Compound; Space group; Case; Method; Remark; Energy of the highest saddle above the substitutional guest [eV]
Ti (titanium); P63/mmc, No. 194; Li interstitial migration; optB86b-vdW on r2SCAN geometries; "the same calculation in r2SCAN missed its lab check; a lower path may be missing"; 2.01